Simulation summary

Within DFT-LDA, Mo4RuCo (R-3m) (under 1.5 GPa pressure) is found to have a density of states within about 0.2 eV of the Fermi level of 1.363 states/eV per atom.
Within DFT (PBEsol), WSiC2 (P3m1) ((0001) in-plane biaxial strain of +1%, no out-of-plane cell relaxation) (remark: doubtful: the average over energy may be far from the value at the Fermi level itself, and can even change the other way) is found to have a density of states within about 0.2 eV of the Fermi level of 0.354 states/eV per atom.
Within DFT (PBE), LiZn4PBi2 (P4/mmm) (remark: doubtful) is found to have a density of states within about 0.2 eV of the Fermi level of 0.152 states/eV per atom.
Nb2Si3C3Sn2 (R3m) was studied in DFT-LDA, where its density of states within about 0.2 eV of the Fermi level equals 0.572 states/eV per atom.